{"compound": "AsTeSe2", "space_group": "P1", "method": "an optimally tuned hybrid (PBE-based)", "tuned short-range Fock exchange fraction α [%]": 25.6, "spread of the Wannier function used for tuning [Å²]": 3.21}